Computed values

Zn at the In position in c-indium oxide (charge +1, spin 1, on the In site with 6 O at a mean 2.19 Å, about C2 symmetry, nucleus: In with 6 O at 2.11 to 2.25 Å, 4.36 Å from the atom with the most spin, mean of 2 alike) was studied in r2SCAN on HSE06 geometries (remark: a lower, rearranged state exists), where its C_Q(¹¹⁵In) equals -135 MHz and its spin-up minus spin-down electron count in the atom's Voronoi cell equals 0.000 electrons.